Computed values

Crystal; System; Method; Remark; Unrelaxed trap level (0 → -1, initial-state geometry) above the valence band top of amorphous Si3N4 [eV]; E_relax after vertical transition (0 → -1) [eV]; Unrelaxed trap level (-1 → 0, initial-state geometry) above the valence band top of amorphous Si3N4 [eV]; E_relax after vertical transition (-1 → 0) [eV]; Configuration-coordinate difference ΔQ between the 0 and -1 charge states [amu^½ Å]
interstitial N atom in the vicinity of the SiO2/Si3N4 interface; within the a-SiO2 film, 5.6 Å away from interface no. 1, (1 O, 1 Si)-coordinated at net charge 0, (1 O, 2 Si)-coordinated at net charge -1; HSE06; "one site in one model; this method missed its lab check; includes rebonding"; 4.12; 1.49; 0.72; 1.91; 4.0